{"compound": "Rb4BeAsP", "space_group": "Cm", "method": "MS1", "remark": "doubtful", "hole mass (harmonic mean over directions) [m_e]": 2.089}
{"compound": "ordered Hf0.25Zr0.75P", "space_group": "P-3m1", "system": "P-3m1 configuration, 20% heteroatomic pairs", "method": "vdW-DF-C09", "remark": "doubtful: it includes the strain energy of another functional's geometry", "energy relative to the P3m1 order [meV/atom]": 0.047}
{"compound": "Cl8PbSrZn2", "space_group": "I-4", "system": "cell parameters taken from SrCaZn2Cl8", "method": "r2SCAN", "mean distance to the nearest neighbour [Å]": 2.382, "mean distance from the Pb site to its 8 nearest neighbours [Å]": 2.980}
{"compound": "C5H5ClIP", "space_group": "P21/m", "method": "DD-r2SCANH", "theoretical band gap [eV]": 5.11}
{"compound": "ordered NbS1.5Te0.5", "system": "ultrathin sheet, uniaxial strain εxx = -0.8%, x ∥ shortest lattice vector", "method": "r2SCAN", "remark": "doubtful", "work function [eV]": 5.93}
{"compound": "O6Sn2Ti", "space_group": "P-31m", "system": "cell parameters taken from ZrSn2O6", "method": "mBJ", "theoretical smallest direct gap [eV]": 3.093}
{"compound": "C2CoFeNi4Zn2", "space_group": "I4/mmm", "method": "PBEsol", "density of states within about 0.2 eV of the Fermi level [states/eV per atom]": 0.542, "shear modulus (Hill average) [GPa]": 100.3, "Young's modulus (Hill average) [GPa]": 263.1, "elastic constant C11 [GPa]": 325.6, "elastic constant C12 [GPa]": 227.9, "elastic constant C13 [GPa]": 123.5}
{"compound": "C8H14O4", "space_group": "P1", "system": "ε_biax = +1% in the (010) plane, all other strains zero", "method": "HSE06+BSE", "binding energy of the lowest direct exciton [eV]": 4.144, "energy of the lowest bright exciton [eV]": 5.875, "refractive index at 589 nm with excitons": 1.638}
{"compound": "Pb3Se2Te3Zn2", "space_group": "R3m", "method": "r2SCAN", "mean electron effective mass [m_e]": 0.21}
{"compound": "NbCo2", "space_group": "P63/mmc", "system": "-1.6% biaxial strain in the (0001) plane", "method": "PBEsol+DMFT", "largest lasting moment of a d shell in the paramagnet [μB]": 0.272, "largest instantaneous moment of a d shell [μB]": 1.750, "mass enhancement of the quasiparticles": 1.390}
{"compound": "V7Co", "space_group": "Im-3m", "method": "r2SCAN", "theoretical band gap [eV]": 0.00}
{"compound": "PdPt3Se8", "space_group": "R-3", "system": "under biaxial strain of +1.6% in the (0001) plane", "method": "r2SCAN+SOC", "density of states within about 0.4 eV of the Fermi level [states/eV per atom]": 0.622}